DFT results

## InGaNAs (R3m, rhombohedral)
PBE+D3 results
density of states within about 0.2 eV of the Fermi level: 0.298 states/eV per atom

## Ga4TeSe3 (P3m1, trigonal)
HSE06+D3(BJ)-ATM results
calculated band gap: 1.3 eV

## PtAl (P4/mmm), (110) surface, 18.1 Å film
revPBE results
density of states within about 0.2 eV of the Fermi level: 0.333 states/eV per atom

## HfSSe (C2/m), sheet, 3 layers
PBE+D3(BJ) results
remark: doubtful
mean electron mass: 0.33 electron masses